First-principles data

1. ordered Sn0.5Si0.25Ge0.25O2 (Pmmn, orthorhombic): LAK effective mass of electrons 0.27 m_0
2. Rb6BiAs (P4/mmm), at 4.5 GPa: PBE+D3 effective mass of electrons 0.14 m_0
3. Al3PAs2 (P3m1), on the lattice of Ga3PAs2: AM05 effective mass of electrons 0.32 m_0
4. W2MoO9 (P-3m1, trigonal), +1.2% biaxial strain in the (11-20) plane: DFT (r2SCAN) (remark: doubtful) effective mass of electrons 0.24 m_0
5. GeSi5N8 (Pm), -1.2% biaxial strain in the (010) plane: GFN1-xTB (tight binding) effective mass of electrons 0.85 m_0
6. ordered Mg0.5Cd0.25Zn0.25O (Pm, monoclinic): DFT (PBEsol) effective mass of electrons 0.24 m_0
7. AlPO4 (I-4, tetragonal), -1.5% biaxial strain in the (001) plane: DFT (LDA) effective mass of electrons 0.56 m_0
8. Cd2PbSe3 (I-4m2, tetragonal): DFT (PBEsol) effective mass of electrons 0.25 m_0
9. Ge2As2Te5 (P-3m1, trigonal): DFT (LDA) (remark: doubtful: the gap is so narrow that the bands may be inverted) effective mass of electrons 0.08 m_0
10. CsInP2S6 (Imm2, orthorhombic): DFT (PBE) effective mass of electrons 0.78 m_0
11. ZnGeN2 (R-3m, rhombohedral): SCAN effective mass of electrons 0.36 m_0
12. Rb2Sn2O3 (R-3m, rhombohedral), +0.5% biaxial strain in the (0001) plane: DFT (PBE) (remark: doubtful: the differences between the cells may be largely numerical noise or rounding) effective mass of electrons 0.34 m_0
13. hexagonal diamond Si (P6_3/mmc, hexagonal), -0.5% biaxial strain in the (10-10) plane: DFT (PBE) effective mass of electrons 0.28 m_0; vs experimental value: unstrained Si (phase not stated): electron mass = 0.19 m_e (light electrons (smaller of two masses))
14. TaNbO5 (Pmn2_1, orthorhombic): DFT (PBE) effective mass of electrons 0.61 m_0
15. ordered SnS1.25Se0.75 (Cm, monoclinic), -3% biaxial strain in the (001) plane: DFT (PBEsol) effective mass of electrons 0.36 m_0
16. MgAl2SnO6 (R32, rhombohedral), at 12 GPa: DFT (r2SCAN) effective mass of electrons 0.39 m_0
17. dreyerite (BiVO4): DFT (PBE) effective mass of electrons 1.24 m_0
18. SnSi5Ge6 (C2, monoclinic), +1% biaxial strain in the (010) plane: DFT (PBEsol) (remark: doubtful: the gap is so narrow that the bands may be inverted) effective mass of electrons 0.26 m_0
19. Zn2SSe (P3m1): LDA (VWN) effective mass of electrons 0.12 m_0
20. 2H-YCuO2 (P6_3/mmc, hexagonal), at 6 GPa: DFT (PBEsol) (remark: doubtful) effective mass of electrons 0.77 m_0
21. TiS2 (P6_3mc, hexagonal), on the lattice of SnS2: DFT (PBE) effective mass of electrons 0.38 m_0; vs experimental value: TiS2 (C6, P-3m1): electron mass = 1.5 m_e (single crystal, 9e+20 carriers per cm³, 298 K, n-type, Ti-rich)
22. ordered Sn0.2Ge0.1Si0.7 (Cm, monoclinic), -2% biaxial strain in the (010) plane: DFT (PBE) effective mass of electrons 0.29 m_0
23. ordered WSe1.5S0.5 (Cm, monoclinic): DFT (LDA) (remark: doubtful) effective mass of electrons 0.46 m_0
24. LiGaC (P6_3/mmc, hexagonal): PBEsol+D3(BJ) effective mass of electrons 0.27 m_0